DFT results

With HSE06, we obtain for the neutral palladium vacancy (4-fold site) in lanthanum palladium silver germanide (La2Pd3AgGe4) (P-4m2) (30-atom cell, from the pure elements) (remark: doubtful: it includes the strain energy of another functional's geometry) an E_form of 2.2 eV.
Calculations on a (110)-oriented surface of Sc-Ti-Co compound ScTiCo2 (P4/mmm) (8.4 Å film) with PET-OMat-S (machine-learned potential) yield a surface energy of 1.5 J m-2.